quartz (SiO2) (P3221), substitutional copper impurity at the silicon site, charge -2, spin 1/2, about C2 symmetry, nucleus: Cu with 4 O at 1.87 to 1.93 Å, part of the defect and with the most spin | HSE (remark: transition-metal guests' couplings missed their lab check; much of the isotropic part may be the PAW potential's error; the orbital term is left out, and may be large) | A_iso(⁶³Cu) -213 MHz
gaseous OsCp, name: (cyclopentadienyl)osmium | ωB97M-V//ωB97X-D3(BJ) (remark: a structure keeps a stray imaginary mode; a ground state's spin is unsure) | E(anion, optimized) − E(anion, neutral geometry) -0.08 eV
amorphous In-Ga-O with In:Ga = 3:1, In atom (bonded to 6 O; 3.69 Å from the defect) at an O vacancy holding two H (charge +2; as one H on metal and a hydroxyl; the missing O was bonded to 2 In and 2 Ga; nearest metals Ga at 2.0 Å, In at 2.2 Å, Ga at 2.2 Å, In at 2.7 Å and Ga at 3.4 Å) | HSE06 on r2SCAN geometries (remark: such values missed their lab check, which had only other elements; a learned potential made the glass) | quadrupole coupling constant C_Q of ¹¹⁵In -267 MHz
Ir(211) with adsorbed CH3CHO | optB88-vdW//rev-vdW-DF2 (remark: the same calculation in rev-vdW-DF2 missed its lab check on binding energies) | adsorption free energy in the harmonic approximation at 200 °C and 10 Pa -0.32 eV | adsorption free energy in the harmonic approximation at 300 °C and 10 Pa -0.05 eV | adsorption free energy in the harmonic approximation at 400 °C and 10 Pa 0.21 eV